First-principles data

1. CH₂C(C)O adsorbate on Ru(0001): rev-vdW-DF2 shortest bond from adsorbate C to surface Ru 1.99 Å, shortest bond from adsorbate O to surface Ru 2.10 Å, longest C-C bond length within the adsorbate 1.47 Å, C-H bond length within the adsorbate 1.09 Å, C-O bond length within the adsorbate 1.34 Å